rev-vdW-DF2 run on W(C2H5)F4* → WF4* + C2H5* on W(110) finished: length of the breaking W-C bond in the transition state = 2.69 Å, ν‡ (magnitude of the imaginary frequency, fixed slab) = 46 cm⁻¹, net Bader charge of the adsorbate at the transition state = -1.43 e, ΔZPE‡ (forward) = -0.03 eV